DFT results

crystal	case	functional	remark	rise of the Cu (at 12.98 fs) [Å]	rise of the Cu (at 25.57 fs) [Å]	rise of the Cu (at 38.93 fs) [Å]	rise of the Cu (at 55.57 fs) [Å]	rise of the Cu (at 73.52 fs) [Å]	rise of the Cu (at 92.99 fs) [Å]
bare Cu(100)	recoil ejection of Cu from the surface, kick 25° from the outward normal at a random open azimuth to the Cu atom, which has 8 Cu-Cu bonds to the surface and is outermost, 1.01 nm² cell at 0 K, one trajectory after a recoil of 6.872 eV	r2SCAN molecular dynamics	may be off, as the trajectory didn't conserve energy well	0.53	1.02	1.50	2.05	2.57	3.05